DFT results

According to transition-state theory on r2SCAN+rVV10, the reaction O-H* + RuCp2 → O-Ru(C5H5)* + CpH (RuCp2 = bis(cyclopentadienyl)ruthenium) at a full inhibitor layer of acetic acid (bound by AcOH + OH* → C2H3O2* + H2O; 3.4 per nm²), less one molecule per cell, on a-SiO2 (4.1 OH/nm²) (1.45 nm² supercell, gas pressure 10 Pa) (remark: not checked against measurements; one patch of a glass that a learned potential made; the slab has a lower form; with estimated vibrations) has a base-10 logarithm of the per-site net rate in s⁻¹ at 150 °C, assuming no competing reactions of -21.1, a base-10 logarithm of the per-site net rate in s⁻¹ at 250 °C, assuming no competing reactions of -17.2 and a base-10 logarithm of the per-site net rate in s⁻¹ at 350 °C, assuming no competing reactions of -14.6.